Computed values

According to r2SCAN meta-GGA, HfTaW2C4 [C2/m] (+1.6% (001) biaxial strain, out-of-plane dimension fixed) has a near-Fermi-level density of states (DOS, window half-width ≈ 0.2 eV) of 0.214 states/eV per atom, an E_strained − E_unstrained of 14.02 meV atom⁻¹ and a ⟨σ∥⟩ (tension positive) of 12.41 GPa.